DFT results

| Compound | Space group | Method | Formation energy per atom [eV atom⁻¹] |
|---|---|---|---|
| rubidium thallium aluminum chloride (RbTlAl₂Cl₈) | R-3 | r2SCAN+rVV10 | -1.9 |
| Ni-Pd-Pt compound NiPd₁₄Pt | Amm2 | r2SCAN meta-GGA | 0.0 |
| Fe2Pd8Ag | C2/m | r2SCAN meta-GGA | -0.1 |
| Mn-Fe-Pt compound MnFePt₂ | P4/mmm | r2SCAN meta-GGA | -0.5 |